Simulation summary

LiPdO6Cl (P312) by PBE0@PBE -> theoretical max. energy gap near E$_F$ 3.732 eV, theoretical occupied-unoccupied gap 3.732 eV